First-principles data

Ag1 Ba1 Ga1 Pd1 (R3m); DFT (PBEsol); volume 24.2 Å³/atom
Al3 As4 Ga3 N2 (P3m1); DFT (r2SCAN); lowest optical phonon at the zone centre (negative if imaginary) 46.09 cm⁻¹
Bi1 Sb1 Tl2 (I-42d); TASK; density of states within about 0.2 eV of the Fermi level 0.108 states/eV per atom
ScIn3GaN5 (R3m); PET-MAD-S 1.6 (machine-learned potential); volume 14.5 Å³/atom
Ba1 Ca1 Nb1 O6 Sc1 (F-43m); hybrid DFT (HSE06) (remark: doubtful: it includes the strain energy of another functional's geometry); energy of mixing from Ba2ScNbO6 and Ca2ScNbO6 in the Fm-3m structure 10.97 meV/atom
TaW3C2N2 (P3m1); DFT (r2SCAN); density of states within about 0.2 eV of the Fermi level 0.308 states/eV per atom
NiAs-type BaO (P63/mmc), -1.2% uniaxial strain along [1-100]; WC; volume 20.1 Å³/atom
Ag1 Cu1 In1 Y1 (Imm2); DFT (PBEsol); density of states within about 0.4 eV of the Fermi level 0.366 states/eV per atom